First-principles data

Formula  System  Functional  Remark  ¹⁷⁷Hf Fermi contact hyperfine interaction [MHz]  ¹⁷⁷Hf anisotropic hyperfine parameter b (A∥ = a + 2b) [MHz]
m-hafnia  H$_{i}$-Ba$_{Hf}$ associate, charge 0, spin 1/2, about C1 symmetry, nucleus: Hf with 7 O at 2.00 to 2.77 Å, 2.77 Å from the atom with the most spin  PBEsol on HSE06 geometries  this charge is never the stable one; the isotropic part lacks core polarization  -11.7  0.04